## tetragonal HLaLiP in P4/nmm
r2SCAN meta-GGA results
calculated smallest valence-to-conduction band separation at the same k-point: 0.83 eV

## tetragonal AuIr3La2Sn4 in P-4m2
r2SCAN meta-GGA results
principal EFG component Vzz at the La site: 6.16 ×10²¹ V/m²
La quadrupolar asymmetry parameter ηQ: 0.49
magnitude of the La quadrupole coupling constant: 30.7 MHz
max. NQR freq. (La): 6.41 MHz

## monoclinic Mg2NiO4Zn in P2/m
r2SCAN+U shifted to the HSE06 gap results
direct-transition absorption onset at α = 1 × 10⁴ cm⁻¹: 5.12 eV
calculated onset energy in excess of the band gap Eg: 0.46 eV
direct-transition absorption onset at α = 10 × 10⁴ cm⁻¹: 5.51 eV
coefficient of direct absorption for 589 nm light: 0.00 per μm
limiting efficiency of a 0.5-micrometre-thick solar cell based on the direct absorption spectrum: 0.0 %

## hexagonal IO7Sb5 in P-62c
r2SCAN+rVV10 results
number of 5p electrons per iodine atom in filled states: 5.5
centroid of the occupied I 5p PDOS (E_VBM = 0): -0.58 eV

## trigonal C2In2Nb3Sc in P3m1
r2SCAN meta-GGA results
plasma energy: 2.09 eV
r.m.s. Fermi speed: 3.33 ×10⁵ m/s
λ × ρ0: 41.2 ×10⁻¹⁶ Ω m²
minimum unscreened plasma frequency: 0.95 eV
plasma frequency along the direction where it is highest: 2.47 eV
electrical resistivity times electron mean free path (ρ·λ) for transport along the best axis: 30.1 ×10⁻¹⁶ Ω m²

## cubic strontium pyrotantalate in Fd-3m
r2SCAN meta-GGA results
stiffness matrix element C11: 281 GPa
stiffness matrix element C12: 111 GPa
stiffness matrix element C44: 120 GPa

## tetragonal CoLa2Mg in P4/mmm
r2SCAN meta-GGA results
μ0M: 0.11 T
Fermi-level spin polarization: 1 %

## cubic BiLa3 in Pm-3m
r2SCAN+rVV10 results
perceptual lightness L*: 81
a* coordinate in CIELAB color space: -1
CIELAB b* (+ yellow, − blue): 14
CIELAB chroma C*: 14

## cubic AgAuHfZn in F-43m
r2SCAN meta-GGA results
R at λ = 450 nm: 41 %
R at λ = 550 nm: 39 %
R at λ = 633 nm: 56 %
R at λ = 650 nm: 58 %

## orthorhombic AlB4Tm in Pbam
r2SCAN meta-GGA results
average Bader volume per Tm atom: 12.8 Å³
average Bader volume per Al atom: 4.6 Å³
average Bader volume per B atom: 10.5 Å³

## cubic Al3Cr in Pm-3m
r2SCAN meta-GGA results
real part of the dielectric function at 633 nm: 4.6
Im(ε) at 633 nm: 26

## tetragonal Ca3N2Sn2 in I4/mmm
r2SCAN meta-GGA results
stiffness matrix element C11: 115 GPa
stiffness matrix element C12: 28.9 GPa
stiffness matrix element C13: 42.1 GPa
stiffness matrix element C33: 155 GPa
stiffness matrix element C44: 49.6 GPa
stiffness matrix element C66: 46.1 GPa

## orthorhombic Au2Mn3Pd3 in Cmmm
r2SCAN meta-GGA results
3d-projected local density of states at the Fermi level per eV per manganese atom: 0.11
4d-projected local density of states at the Fermi level per eV per palladium atom: 0.082
5d-projected local density of states at the Fermi level per eV per gold atom: 0.048

## rhombohedral B6CdHfO18Sr6 in R-3
HSE06 hybrid DFT results
calculated E_gap: 6.01 eV

## tetragonal B2Ru5TiV2 in P4/mbm
r2SCAN meta-GGA results
principal EFG component Vzz at the Ti site: -1.21 ×10²¹ V/m²
Ti quadrupolar asymmetry parameter ηQ: 0.03
magnitude of the Ti quadrupole coupling constant: 7.23 MHz
max. NQR freq. (Ti): 1.55 MHz
principal EFG component Vzz at the V site: 1.88 ×10²¹ V/m²
V quadrupolar asymmetry parameter ηQ: 0.44

## trigonal lutetium fluoride in P-3m1
r2SCAN meta-GGA results
formation enthalpy: -4.33 eV atom⁻¹
experimental value: LuF3 (Pnma): formation enthalpy -1701 kJ/mol (298 K)

## tetragonal CuPd2Zn in P4/mmm
r2SCAN meta-GGA results
resistivity–mean free path product along the worst axis: 16.7 ×10⁻¹⁶ Ω m²

## L12 Pd3Pt
r2SCAN meta-GGA results
net magnetization: 0.37 μB/atom

## hexagonal AsC2GaNb4 in P-6m2
r2SCAN meta-GGA results
mean interband ε″ (800–2500 nm): 36

## monoclinic BaCuScTe3 in P21/m
HSE06 hybrid DFT results
calculated smallest valence-to-conduction band separation at the same k-point: 0.80 eV
bandgap calculated with spin–orbit coupling (SOC): 0.64 eV
calculated minimum direct band gap with spin-orbit coupling: 0.64 eV

## cubic Fe4LaSb12 in Im-3
r2SCAN meta-GGA results
average Bader volume per La atom: 22.6 Å³
average Bader volume per Fe atom: 13.4 Å³
average Bader volume per Sb atom: 25.8 Å³

## CrVO4-type indium phosphate
r2SCAN+SOC results
valence-band spin splitting: 0.00 meV
valence-band spin-splitting constant: 0.00 eV Å
spin splitting ΔCB: 0.00 meV
spin-splitting strength α in the conduction band: 0.00 eV Å

## monoclinic CCl3F3Si in C2/m
r2SCAN+rVV10 results
formation enthalpy: -1.59 eV atom⁻¹

## tetragonal EuGe3Pd in I4mm
r2SCAN meta-GGA results
bulk modulus B0: 86 GPa